{"formula": "Ti4RhAu", "sg": "P4/mmm, tetragonal", "xc": "DFT (PBEsol)", "compression modulus [GPa]": 160}
{"formula": "Pb3Sn2SeTe4", "sg": "R3m", "xc": "DFT (PBEsol)", "compression modulus [GPa]": 47}
{"formula": "TaNbCN", "sg": "Imm2, orthorhombic", "xc": "DFT (PBEsol)", "compression modulus [GPa]": 322}
{"formula": "LaYPtPd", "sg": "Amm2", "xc": "DFT (PBEsol)", "compression modulus [GPa]": 92}